When the gas-phase reaction WF6 + SiF(OH)(OSiH3)2 → W(OSiF(OSiH3)2)F5 + HF (second reactant: a molecular model of a silanol beside a fluoride; surface modeled: silica) is calculated with transition-state theory with Eckart tunneling on PW6B95-D3(BJ)//ωB97X-D3(BJ) (remark: not checked against measurements), the common logarithm of the high-pressure limiting rate coefficient in cm³ molecule⁻¹ s⁻¹ at 100 °C is -23.9, the common logarithm of the high-pressure limiting rate coefficient in cm³ molecule⁻¹ s⁻¹ at 200 °C is -22.3, the common logarithm of the high-pressure limiting rate coefficient in cm³ molecule⁻¹ s⁻¹ at 300 °C is -21.2 and the common logarithm of the high-pressure limiting rate coefficient in cm³ molecule⁻¹ s⁻¹ at 400 °C is -20.5.